DFT results

When the fcc Cu Σ3(112)[11̄0] symmetric tilt GB with Mg solute (occupying Cu lattice sites, 6.39 solutes per nm²) is calculated with PBEsol + Landauer transport (remark: the same calculation in r2SCAN missed its lab check on pure metals' clean boundaries; the solute changed the boundary's structure; may not be converged), the ΔγGB (specific resistance change from the clean GB) is 0.048 fΩ m², the Sharvin-corrected specific resistance is 0.152 fΩ m², the average probability of electron reflection is 14.6 % and the Landauer conductance per unit area is 0.9637 ×10¹⁵ S/m². We ran r2SCAN + Landauer transport on manganese on the Ru sublattice at the Σ3 (111)[11̄0] symmetric tilt grain boundary in RuAl with the CsCl structure (solute coverage of 1.62 nm⁻²) (remark: this method missed its lab check on pure metals' clean boundaries; what a magnetic solute adds depends strongly on the functional; may not be converged) and found that its ΔγGB (specific resistance change from the clean GB) is 0.010 fΩ m², its Sharvin-corrected specific resistance is 1.52 fΩ m², its average probability of electron reflection is 67.8 % and its Landauer conductance per unit area is 0.4467 ×10¹⁵ S/m². When the B interstitial at the Σ9 (221)[11̄0] symmetric tilt GB of NiAl (CsCl structure) (solute coverage of 4.06 nm⁻²) is calculated with PBEsol + Landauer transport (remark: the same calculation in r2SCAN missed its lab check on pure metals' clean boundaries; a lower structure may exist; the solute changed the boundary's structure; may not be converged), the ΔγGB (specific resistance change from the clean GB) is 0.3 fΩ m², the Sharvin-corrected specific resistance is 1.36 fΩ m², the average probability of electron reflection is 59.2 % and the Landauer conductance per unit area is 0.4338 ×10¹⁵ S/m². We ran LAK + Landauer transport on oxygen as an interstitial impurity at the asymmetric 35.4° Σ27 boundary (1 4̄ 1)∥(1̄1 4̄ 5) of bcc molybdenum (site ranked 46 of 87 by stability with a machine-learned interatomic potential (1 = most stable), 0.79 solute atoms/nm²) (remark: the same calculation in r2SCAN missed its lab check on pure metals' clean boundaries; the solute changed the boundary's structure) and found that its ΔγGB (specific resistance change from the clean GB) is 0.057 fΩ m², its Sharvin-corrected specific resistance is 1.05 fΩ m², its electron reflection coefficient R (mean), (1 4̄ 1) side incidence is 55.7 %, its electron reflection coefficient R (mean), (1̄1 4̄ 5) side incidence is 54.9 % and its Landauer conductance per unit area is 0.5252 ×10¹⁵ S/m². When S at the (101̄1)[12̄10] symmetric tilt boundary in hexagonal close-packed Ru (occupying Ru lattice sites, 2.53 solutes per nm²) is calculated with r2SCAN + Landauer transport (remark: this method missed its lab check on pure metals' clean boundaries; may not be converged), the ΔγGB (specific resistance change from the clean GB) is 0.31 fΩ m², the Sharvin-corrected specific resistance is 0.595 fΩ m², the average probability of electron reflection is 49.1 % and the Landauer conductance per unit area is 0.8261 ×10¹⁵ S/m². When Cl substituting for Co at the Σ3 (112)[1-10] symmetric tilt grain boundary in fluorite CoSi2 (solute coverage of 2.89 nm⁻²) is calculated with LAK + Landauer transport (remark: the same calculation in r2SCAN missed its lab check on pure metals' clean boundaries; the solute changed the boundary's structure; may not be converged), the ΔγGB (specific resistance change from the clean GB) is 0.73 fΩ m², the Sharvin-corrected specific resistance is 2.53 fΩ m², the average probability of electron reflection is 67.1 % and the Landauer conductance per unit area is 0.2650 ×10¹⁵ S/m². When oxygen interstitial in an asymmetric Σ27 CSL boundary of fcc rhodium, misorientation angle 35.4°, boundary planes (1 4̄ 1)/(1̄1 4̄ 5) (site ranked 104 of 146 by stability with a machine-learned interatomic potential (1 = most stable), 1.09 solute atoms/nm²) is calculated with LAK + Landauer transport (remark: the same calculation in r2SCAN missed its lab check on pure metals' clean boundaries), the ΔγGB (specific resistance change from the clean GB) is 0.052 fΩ m², the Sharvin-corrected specific resistance is 0.485 fΩ m², the electron reflection coefficient R (mean), (1 4̄ 1) side incidence is 53.8 %, the electron reflection coefficient R (mean), (1̄1 4̄ 5) side incidence is 53.3 % and the Landauer conductance per unit area is 1.105 ×10¹⁵ S/m². We ran PBEsol + SOC + Landauer transport on C-doped Σ5 (310)[001] symmetric tilt grain boundary in fcc Ir (interstitial solute, areal density 1.07 nm⁻²) (remark: the same calculation in r2SCAN missed its lab check on pure metals' clean boundaries; may not be converged) and found that its ΔγGB (specific resistance change from the clean GB) is -0.019 fΩ m², its Sharvin-corrected specific resistance is 0.807 fΩ m², its average probability of electron reflection is 61.2 % and its Landauer conductance per unit area is 0.7582 ×10¹⁵ S/m².